DFT results

formula, symmetry, functional, result
Mg3Cu, No. 62, DFT (r2SCAN), formation energy -0.04 eV/atom
HgMnI2, No. 166, hybrid DFT (HSE06), calculated band gap 2.81 eV
LaNi4As3, P4/mmm, DFT (r2SCAN), field gradient Vzz (La) 1.26 ×10²¹ V/m²; field gradient's asymmetry (La) 0.00; quadrupole coupling size (La) 6.29 MHz; highest NQR line (La) 1.35 MHz; field gradient Vzz (Ni) -1.58 ×10²¹ V/m²; field gradient's asymmetry (Ni) 0.24
NiPd6Pt2, C2/m, DFT (r2SCAN), site moments (Ni) 1.26 μB; site moments (Pt) 0.35 μB
LiRhSn4, No. 140, DFT (r2SCAN), colour CIELAB (L*) 82; colour CIELAB (a*) 1; colour CIELAB (b*) 1; colour CIELAB (C*) 2
Hf2RuB2, P4/mbm, DFT (r2SCAN), formation energy -0.90 eV/atom
Pd5Ga, No. 65, DFT (r2SCAN), mean Bader charge (Pd) -0.14 e; mean Bader charge (Ga) 0.72 e
TiIBr2, No. 38, r²SCAN+U+rVV10, formation energy -1.24 eV/atom